{"formula": "amorphous Al2O3 with 7.2 OH/nm²", "case": "reaction O-H* + Ru(cymene)(chd) → O-Ru(cymene)(chd·H)* (Ru(cymene)(chd) = (1,3-cyclohexadiene)(p-cymene)ruthenium), 1.11 nm² supercell", "xc": "r2SCAN+rVV10", "remark": "one patch of a glass that a learned potential made; the slab has a lower form", "length of the new H-C bond in the product [Å]": 1.09, "length of the new Ru-O bond in the product [Å]": 2.26}
{"formula": "Cu2O(100) model of the Cu native oxide, with 5.6 bridging OH sites per nm²", "case": "reaction O-H* + Ru(cymene)(chd) → O-Ru(cymene)(chd·H)* (Ru(cymene)(chd) = (1,3-cyclohexadiene)(p-cymene)ruthenium), 1.43 nm² supercell", "xc": "r2SCAN+rVV10", "length of the new H-C bond in the product [Å]": 1.10, "length of the new Ru-O bond in the product [Å]": 2.16}
{"formula": "β-phase Si3N4(0001) covered by 6.0 OH and 6.0 NH per nm²", "case": "reaction O-H* + Mo(cht)(CO)3 → O-Mo(CO)3(cht·H)* (Mo(cht)(CO)3 = tricarbonyl(cycloheptatriene)molybdenum), 1.50 nm² supercell", "xc": "r2SCAN+rVV10", "remark": "the slab has a lower form", "length of the new H-C bond in the product [Å]": 1.09, "length of the new Mo-O bond in the product [Å]": 2.16}
{"formula": "methyl-functionalized amorphous SiO2 (model of SiOCH) with 2.8 Si-CH3/nm² and 1.4 OH/nm²", "case": "reaction O-H* + IMe → O* and (IMe·H)* (IMe = 1,3-dimethylimidazol-2-ylidene), 1.45 nm² supercell", "xc": "r2SCAN+rVV10", "remark": "one patch of a glass that a learned potential made; the slab may have a lower form", "length of the new H-C bond in the product [Å]": 1.12}
{"formula": "otherwise H-covered 4H-SiC(000-1)", "case": "reaction C2H5* → H* + C2H4(g) (β-hydride elimination; the group's β H atom goes to the C atom that bore the alkyl) at two neighbouring top atoms (C-C2H5 and C-H), 0.98 nm² cell", "xc": "r2SCAN+rVV10", "length of the new H-C bond in the product [Å]": 1.10}
{"formula": "amorphous Ta2O5 with 4.7 OH/nm²", "case": "reaction O-H* + Mo(PhEt)2 → O-Mo(PhEt)(PhEt·H)* (Mo(PhEt)2 = bis(ethylbenzene)molybdenum), 1.27 nm² supercell", "xc": "r2SCAN+rVV10", "remark": "one patch of a glass that a learned potential made; the path runs on past a lower product; the slab has a lower form", "length of the new H-C bond in the product [Å]": 1.09, "length of the new Mo-O bond in the product [Å]": 2.27}
{"formula": "AlN(0001) slab in which three of every four top aluminum atoms carry NH2 and the fourth carries NH3", "case": "reaction N-H* + Ru(cymene)(chd) → N-Ru(chd)(cymene·H)* (Ru(cymene)(chd) = (1,3-cyclohexadiene)(p-cymene)ruthenium), 1.00 nm² supercell", "xc": "r2SCAN+rVV10", "remark": "the path runs on past a lower product; the polar slab has an unscreened field", "length of the new H-C bond in the product [Å]": 1.10, "length of the new Ru-N bond in the product [Å]": 2.02}
{"formula": "amorphous HfO2 with 6.7 OH/nm²", "case": "reaction O-H* + Ru(C6H6)(chd) → O-Ru(C6H6)(chd·H)* (Ru(C6H6)(chd) = (benzene)(1,3-cyclohexadiene)ruthenium), 1.19 nm² supercell", "xc": "r2SCAN+rVV10", "remark": "one patch of a glass that a learned potential made", "length of the new H-C bond in the product [Å]": 1.09, "length of the new Ru-O bond in the product [Å]": 2.18}